Computed values

SiO2 on 4H-SiC(11-20), C dangling bond (backed by three Si) (charge -1; 0.8 Å into the 4H-SiC from the interface; nearest its centre are C at 0.0 Å, Si at 1.8 Å and Si at 1.8 Å) in a stack / PBEsol on HSE06 geometries (remark: atoms' shifts narrowly missed their lab check; one small model of the interface) / initial-state contribution to the defect-induced C 1s binding-energy shift of an atom 0.0 Å from the defect's center -1.74 eV / average initial-state Si 2p BE shift due to the defect for the 2 atoms in the lower-valued of 2 groups 1.8 Å from its center -0.88 eV / initial-state ΔBE(Si 2p) due to the defect (single atom, higher ΔBE of 2 site types 1.8 Å from defect center) -0.83 eV / defect-induced ΔEB(C 1s) (initial state, averaged over 3 atoms 3.0 Å from the defect center) -0.60 eV / defect-induced initial-state O 1s binding-energy shift for one atom 3.0 Å from the defect center (lower-valued of 2 site types at that distance) -0.71 eV / defect-induced initial-state O 1s binding-energy shift averaged over 2 atoms 3.0 Å from the defect center (higher-valued of 2 site types at that distance) -0.62 eV